First-principles data

Crystal  Symmetry  Case  Method  Result
LiRh4S8  P-3m1  -  r2SCAN  net moment 0.0 μB per atom
Lu4Ta2O11  #12  -  PBE  density 9.86 g/cm³; energy above competing phases 56 meV/atom; cohesive energy 7.21 eV/atom
CoMn2F6  #12  -  r2SCAN+U  largest atomic moment 4.27 μB; magnetisation 0.77 T; lead of parallel spins over the best other order -14 meV per magnetic atom
ReOs  #51  -  PBE  shear modulus 236 GPa; Young's modulus 588 GPa
Rb2TiTaTe6  P-3m1  -  r2SCAN  volume 35 Å³ per atom
AgAuF4  #12  -  r2SCAN  energy of formation -1.3 eV per atom
Sr(BrO3)2  #43  -  r2SCAN  density 3.90 g/cm³; energy above competing phases 100 meV/atom; cohesive energy 3.11 eV/atom
Ti2W3SiC4  #194  non-spin-polarized  PBE  energy of formation -0.4 eV per atom
VMn2Co3As3  Pmmn  -  r2SCAN  energy of formation -0.3 eV per atom
Co3Rh4Ga  Im-3m  -  PBE  energy of formation 0.0 eV per atom
Li3ScBi2  I-42d  -  r2SCAN  theoretical band gap 1.3 eV
Li2Pt(OH)6  #147  -  HSE06  theoretical band gap 4.6 eV